cesium bismuth double molybdate [#147] by DFT (r2SCAN) -> vibrational free energy (50 K) 58 meV/atom, vibrational free energy (100 K) 52 meV/atom, vibrational free energy (200 K) 32 meV/atom, vibrational free energy (298 K) 4 meV/atom, vibrational free energy (600 K) -120 meV/atom, vibrational free energy (1000 K) -339 meV/atom
V₄Fe₂Si₅ (vanadium iron silicide) [#72], at 300 K by DFT (r2SCAN) -> frequency below which heat is carried (50%) 88 cm-1, frequency below which heat is carried (90%) 238 cm-1
Ba₃CaPa₂O₉ (barium calcium protactinium oxide) [#164] by DFT (r2SCAN) (remark: has imaginary modes; without LO-TO splitting) -> highest zone-center phonon frequency 780 cm⁻¹
YPO4 [P21/c], electrons by r²SCAN+SOC -> Seebeck coefficient at 900 K (doping 1e+18 per cm³) -789 μV/K, Seebeck coefficient at 900 K (doping 1e+19 per cm³) -591 μV/K, Seebeck coefficient at 900 K (doping 1e+20 per cm³) -394 μV/K, Seebeck coefficient at 900 K (doping 1e+21 per cm³) -204 μV/K
BaSrMgAsP [Cmc21], electrons by r²SCAN+SOC -> Seebeck coefficient at 300 K (doping 1e+18 per cm³) -397 μV/K, Seebeck coefficient at 300 K (doping 1e+19 per cm³) -207 μV/K, Seebeck coefficient at 300 K (doping 1e+20 per cm³) -67 μV/K, Seebeck coefficient at 300 K (doping 1e+21 per cm³) -31 μV/K
KLaSiS₄ [#4] by DFT (r2SCAN) (remark: signs depend on the cell's orientation) -> second-harmonic coefficient (d16) -1.49 pm/V, second-harmonic coefficient (d22) 1.23 pm/V, second-harmonic coefficient (d23) -0.83 pm/V, second-harmonic coefficient (d14) 0.09 pm/V
Ge₃Te₂Se [#156], at 300 K by r²SCAN+rVV10 -> median speed (heat carriers along the worst direction) 1.1 km/s, median lifetime (heat carriers along the worst direction) 5.8 ps
Ba₃LaInO₆ (barium lanthanum indium oxide) [#167] by DFT (r2SCAN) -> calculated least direct gap 3.63 eV
CaYbH₂Cl₂ [#99], at 600 K by DFT (r2SCAN) -> frequency below which heat is carried (50%) 55 cm-1, frequency below which heat is carried (90%) 188 cm-1
CsTmS2 [R-3m], at 600 K by r²SCAN+rVV10 -> lattice thermal conductivity within one 100 nm grain (a) 1.8 W/(m K), lattice thermal conductivity within one 100 nm grain (b) 1.8 W/(m K), lattice thermal conductivity within one 100 nm grain (c) 1.0 W/(m K)
As2Te2S [P-1] by r²SCAN and r²SCAN+rVV10 -> static dielectric constant 14
Sr₂Cu₂SeSF₂ [#99] by DFT (r2SCAN) -> highest polar longitudinal frequency 391 cm-1
gallium orthoniobate [#12], n-type carriers by r²SCAN+SOC -> Seebeck coefficient at 300 K (doping 1e+18 per cm³) -666 μV/K, Seebeck coefficient at 300 K (doping 1e+19 per cm³) -468 μV/K, Seebeck coefficient at 300 K (doping 1e+20 per cm³) -270 μV/K, Seebeck coefficient at 300 K (doping 1e+21 per cm³) -89 μV/K
Y₄O₄S₃ [#38] by DFT (r2SCAN) -> vibrational free energy (50 K) 53 meV/atom, vibrational free energy (100 K) 51 meV/atom, vibrational free energy (200 K) 40 meV/atom, vibrational free energy (298 K) 20 meV/atom, vibrational free energy (600 K) -79 meV/atom, vibrational free energy (1000 K) -268 meV/atom
YAB (YAl3(BO3)4) [R32] by DFT (r2SCAN) (remark: signs depend on the cell's orientation) -> Pockels coefficient (r11) 1.42 pm/V, Pockels coefficient (r41) 0.12 pm/V
SrMo2O4(AsO4)2 [P21/c] by DFT (r2SCAN) -> static dielectric constant 12
Sr₂CoInO₅ (strontium cobalt indium oxide) [#36], at 600 K by r²SCAN+U -> frequency below which heat is carried in 100 nm grains (50%) 83 cm-1, frequency below which heat is carried in 100 nm grains (90%) 306 cm-1
Sr11Mg2Si10 [C2/m], Sr 3d core level, reference: strontium, in space group 225 by DFT (r2SCAN) -> binding energy from the Fermi level 133.31 eV, binding energy shift -0.89 eV, initial state part of the shift -1.04 eV, screening part of the shift 0.15 eV
CsTe2O6 [R-3m], at 600 K by DFT (r2SCAN) -> median free path (heat carriers) 3.8 nm, median speed (heat carriers) 2.5 km/s, median lifetime (heat carriers) 1.6 ps
KAlSiS₄ [#82], at 300 K by r²SCAN+rVV10 -> lattice thermal conductivity 1.4 W/(m K), isotopically pure lattice thermal conductivity 1.4 W/(m K), lattice thermal conductivity in 100 nm grains 1.3 W/(m K), lattice thermal diffusivity 1.0 mm²/s, isochoric heat capacity 1.39 MJ/(m³ K), heat capacity weighted anharmonic linewidth percent of frequency 4.6
SrGeV₂O₈ [#15], n-type carriers by r²SCAN+SOC -> highest power factor over relaxation time (300 K) 16 ×10¹⁰ W/(m K² s), highest power factor over relaxation time (600 K) 22 ×10¹⁰ W/(m K² s), highest power factor over relaxation time (900 K) 22 ×10¹⁰ W/(m K² s)
tarbuttite (zinc hydroxide phosphate), n-type carriers by r²SCAN+SOC -> Seebeck coefficient at 900 K (doping 1e+18 per cm³) -528 μV/K, Seebeck coefficient at 900 K (doping 1e+19 per cm³) -331 μV/K, Seebeck coefficient at 900 K (doping 1e+20 per cm³) -150 μV/K
Bi2Si2O7 [C2/m] by DFT (r2SCAN) (remark: without LO-TO splitting) -> highest zone-center phonon frequency 1050 cm⁻¹
Mg₂ScO₂(BO₃) [#55], hole carriers by r²SCAN+SOC -> Seebeck coefficient at 900 K (doping 1e+18 per cm³) 828 μV/K, Seebeck coefficient at 900 K (doping 1e+19 per cm³) 630 μV/K, Seebeck coefficient at 900 K (doping 1e+20 per cm³) 432 μV/K, Seebeck coefficient at 900 K (doping 1e+21 per cm³) 239 μV/K
anorpiment (diarsenic trisulfide), at 300 K by r²SCAN+rVV10 -> cubic forces at classical thermal displacements percent of harmonic 16, four phonon percent of heat carrying phonons scattering 12, tunnelling percent of conductivity 9
tetragonal tungstic oxide [#129] by r²SCAN+SOC (remark: The undoped crystal's own electrons and holes change the coefficient by 10 μV/K or more up to 10¹⁸ per cm³ at 600 K and up to 10¹⁹ at 900 K, and the second set's often at heavier doping and lower temperature too. Those values, of which some even have their sign reversed, hang on the gap, and on giving electrons and holes the same relaxation time. r2SCAN usually makes a gap too narrow. HSE06 gives these bands a gap of 1.70 eV) -> undoped carriers of each sign (600 K) 3.5e+16 per cm³, undoped carriers of each sign (900 K) 1e+18 per cm³
strontium tin oxide [#74], hole carriers by r²SCAN+SOC -> highest power factor over relaxation time (300 K) 25 ×10¹⁰ W/(m K² s), highest power factor over relaxation time (600 K) 47 ×10¹⁰ W/(m K² s), highest power factor over relaxation time (900 K) 54 ×10¹⁰ W/(m K² s)
SnBS₃ [#14] by r²SCAN and r²SCAN+rVV10 -> highest polar longitudinal frequency 724 cm-1
LaMg₃Sb₃ (lanthanum magnesium antimonide) [#148], at 600 K by r²SCAN+rVV10 -> median free path (heat carriers) 37 nm, median speed (heat carriers) 2.2 km/s, median lifetime (heat carriers) 17 ps
zinc-blende beryllium monoxide by DFT (r2SCAN) (remark: signs depend on the cell's orientation) -> ions' part of the Pockels coefficient (r41) 0.71 pm/V
LaAlWO6 [P312] by DFT (r2SCAN) -> powder d 2.84 pm/V, largest d with pump and harmonic polarised alike 4.11 pm/V, Miller ratio 0.092 pm/V
In6WO12 [R-3] by DFT (r2SCAN) -> mean linear thermal expansion (1000 K) 8.6 ppm/K, mean linear thermal expansion (1300 K) 8.7 ppm/K